Simulation summary

When a free-standing 2D crystal of Ni₂SeS₃ (No. 164) (1 monolayer) is calculated with rVV10, the enthalpy of formation is -0.23 eV/atom.
We ran r2SCAN on KInH (No. 166) (remark: doubtful: it includes the strain energy of another functional's geometry) and found that its enthalpy of formation is -0.27 eV/atom.
When Hf₂RuSi₂ (No. 127) is calculated with r2SCAN+SOC (remark: doubtful: it includes the strain energy of another functional's geometry), the enthalpy of formation is -0.93 eV/atom.
We ran PBEsol on Ru₃Co₂RhAl₆ (No. 65) (remark: doubtful: it relaxed to a cell whose proportions differ from the given one's by over 8%) and found that its enthalpy of formation is -0.70 eV/atom.
We ran HSE06 on La₃Pt₃Ge (No. 2) (remark: doubtful: it includes the strain energy of another functional's geometry) and found that its enthalpy of formation is -1.19 eV/atom.
We ran PET-OMAD-S (machine-learned potential) on Nb8W (I4/mmm) and found that its enthalpy of formation is -0.01 eV/atom.
When Hf₂CrN₃ (No. 139) is calculated with r2SCAN, the enthalpy of formation is -1.53 eV/atom.
We ran PBEsol on Fe₂PtPd (No. 123) and found that its enthalpy of formation is -0.12 eV/atom.
We ran r2SCAN on Ta₅NbSi₄ (No. 83) and found that its enthalpy of formation is -0.60 eV/atom.
When InGaAlP₃ (No. 9) is calculated with PBEsol, the enthalpy of formation is -0.39 eV/atom.
We ran rVV10 on HfSe₅ (No. 63) and found that its enthalpy of formation is -0.61 eV/atom.
When Mg₂SeI₂ (No. 166) is calculated with optB88-vdW (remark: doubtful: it includes the strain energy of another functional's geometry), the enthalpy of formation is -1.46 eV/atom.
When RbKBi₂O₄ (No. 5) is calculated with LDA (remark: doubtful: it includes the strain energy of another functional's geometry), the enthalpy of formation is -1.41 eV/atom.
We ran r2SCAN on Ba₃Sc₂ZrO₉ (No. 164) and found that its enthalpy of formation is -3.23 eV/atom.
When Cd8TeSe4S3 (Cm) is calculated with HSE06, the enthalpy of formation is -0.71 eV/atom.
When Zn5S4Te (I-4) is calculated with BEEF-vdW (remark: doubtful: it includes the strain energy of another functional's geometry), the enthalpy of formation is -0.76 eV/atom.